Formula & Case & Theory & Remark & Transition-state energy ETS referenced to the isolated neutral passivated dangling bond and NH₃(g) [eV] \\
\hline
•Ge≡O3 defect near the GeO₂/Ge(001) interface & 3.7 Å into the amorphous GeO2 from interface 2, total charge 0, reaction: Ge-H + NH3 → Ge-NH2 + H2 & r2SCAN & one path at one site in one model; the bonds that change differ from those named; more than one step, with one saddle converged; not checked against measurements & 1.34 \\